Computed values

| Compound | Case | Functional | Remark | Result |
|---|---|---|---|---|
| dried amorphous SiO2, with strained, exposed Si and 1.4 free OH per nm² | Cl atom (in BCl2; bonded to B; one of 2 alike) of reacted BCl3 (split into BCl2 (on O) and Cl (on Si)), coverage 0.69 per nm² | r2SCAN+rVV10 | one small patch, and a learned potential made the glass; the surface is metastable, as it has a lower form; other products may be lower | internuclear distance of the chlorine-boron bond 1.75 angstrom; height above the topmost non-hydrogen atom of the adsorbate-free surface 1.6 angstrom |
| Mo(110), with half a layer of O in threefold hollows (2×1) | Cl atom (in BCl2; bonded to B, and to Mo of the surface) of reacted BCl3 (split into BCl2 (on Mo and O) and Cl (on Mo)), coverage 0.89 per nm² | r2SCAN+rVV10 | other products may be lower | internuclear distance of the chlorine-boron bond 1.83 angstrom; bond length between adsorbate Cl and surface Mo 2.65 angstrom; height above the topmost non-hydrogen atom of the adsorbate-free surface 1.4 angstrom |